HSE gives cubic MgPtNiIn [F-43m, #216] (uniaxial strain ∥ [111]: +2%) a DOS near E_F (about ±0.2 eV) of 0.367 states/eV per atom and a Fermi-surface average of v_F of 9.428 10⁵ m/s. r²SCAN+rVV10 predicts that 6R-TaS2 ((0001)-plane biaxial strain: -4.5%) has a DOS near E_F (about ±0.2 eV) of 0.517 states/eV per atom. GGA-PBEsol gives trigonal Mo4Cu3Ni3 [P3m1, #156] a DOS near E_F (about ±0.2 eV) of 0.859 states/eV per atom. SOGGA predicts that tetragonal Ta4O5 [I4/m, #87] has a DOS near E_F (about ±0.2 eV) of 0.308 states/eV per atom. GGA-PBEsol predicts that monoclinic Hf5Ir [C2/m, #12] has a DOS near E_F (about ±0.2 eV) of 1.089 states/eV per atom, an arithmetic mean of the Voigt and Reuss shear moduli of 59.01 GPa, a Young's modulus (Voigt–Reuss–Hill average) of 153.2 GPa, a Poisson's ratio (Voigt–Reuss–Hill average) of 0.298, a speed of sound (longitudinal, polycrystalline) of 3.685 km s⁻¹ and a speed of sound (shear waves, polycrystal) of 1.976 km s⁻¹. MVS predicts that hexagonal VSi2 (uniaxial strain ∥ [0001]: -2%) has a DOS near E_F (about ±0.2 eV) of 0.464 states/eV per atom. AM05 predicts that Ag3Co3Al [R3m] (spins ferromagnetic) has a DOS near E_F (about ±0.2 eV) of 1.052 states/eV per atom, a spin polarisation in the vicinity of the Fermi level of -55.70 % and a largest single-site spin moment (m_max) of 1.713 μB. HSE predicts that tetragonal HfRu5Al4 [P4/mmm, #123] (at 5 GPa) has a DOS near E_F (about ±0.2 eV) of 0.420 states/eV per atom. r²SCAN gives hexagonal RuB [P-6m2, #187] a DOS near E_F (about ±0.2 eV) of 0.261 states/eV per atom and a Fermi-surface average of v_F of 6.999 10⁵ m/s. r²SCAN predicts that cubic Co3AgAl4 [Im-3m, #229] has a DOS near E_F (about ±0.2 eV) of 0.272 states/eV per atom, a spin polarisation in the vicinity of the Fermi level of 12.23 % and a largest single-site spin moment (m_max) of 0.975 μB. GGA-PBEsol gives monoclinic Nb2NiPt [P2/m, #10] a DOS near E_F (about ±0.2 eV) of 0.953 states/eV per atom. WC gives In3Te2 [R-3m] (at 2 GPa) a DOS near E_F (about ±0.2 eV) of 0.336 states/eV per atom. DFT-LDA predicts that tetragonal Pt2Ge2SSe3 [I4/mmm, #139] (at 4 GPa) has a DOS near E_F (about ±0.2 eV) of 0.400 states/eV per atom. r²SCAN gives tetragonal Ag3SiTe4 [I-42m, #121] a DOS near E_F (about ±0.2 eV) of 0.595 states/eV per atom. DFT-LDA predicts that tetragonal InBi [P4/nmm, #129] ((110)-plane biaxial strain: +0.8%) (remark: doubtful: the k-mesh, or the interpolation on it, may be too coarse) has a DOS near E_F (about ±0.2 eV) of 0.259 states/eV per atom and a Fermi-surface average of v_F of 6.660 10⁵ m/s. vdW-DF-cx predicts that tetragonal LaMo2Si2C [P4/mmm, #123] has a DOS near E_F (about ±0.2 eV) of 0.502 states/eV per atom. GGA-PBEsol predicts that tetragonal Y2CuAl [P4/mmm, #123] has a DOS near E_F (about ±0.2 eV) of 0.704 states/eV per atom, a Fermi-surface average of v_F of 3.257 10⁵ m/s, an arithmetic mean of the Voigt and Reuss shear moduli of 39.06 GPa, a Young's modulus (Voigt–Reuss–Hill average) of 99.16 GPa, an elastic modulus C11 of 107.9 GPa and an elastic modulus C12 of 46.35 GPa. HSE predicts that ZrGa2-type TiAl2 (+4.5% shear, axes [001] and [010]) has a DOS near E_F (about ±0.2 eV) of 0.304 states/eV per atom. r²SCAN+SOC predicts that tetragonal Sr5Ag [P4/mmm, #123] has a DOS near E_F (about ±0.2 eV) of 1.073 states/eV per atom. PBEsol+SOC gives tetragonal MnPt4Ni5 [P4/m, #83] (remark: doubtful) a DOS near E_F (about ±0.2 eV) of 1.458 states/eV per atom, a largest single-site spin moment (m_max) of 3.272 μB and a maximum absolute local orbital moment of 0.078 μB. WC gives tetragonal CoCu2 [I4/mmm, #139] a DOS near E_F (about ±0.2 eV) of 0.829 states/eV per atom, a Fermi-surface average of v_F of 3.517 10⁵ m/s, a spin polarisation in the vicinity of the Fermi level of -61.38 % and a largest single-site spin moment (m_max) of 1.663 μB. TASK predicts that rhombohedral Ge2Si7C [R3m, #160] has a DOS near E_F (about ±0.2 eV) of 0.029 states/eV per atom. GGA-PBEsol predicts that 211 MAX phase Ti2AlC (uniaxial strain ∥ [1-100]: -3%) has a DOS near E_F (about ±0.2 eV) of 0.359 states/eV per atom, a strain energy of 12.11 meV/atom and a uniaxial normal stress (compression negative) of -9.399 GPa. AM05 predicts that D1a WNi4 ((110)-plane biaxial strain: -3%) has a DOS near E_F (about ±0.2 eV) of 0.856 states/eV per atom.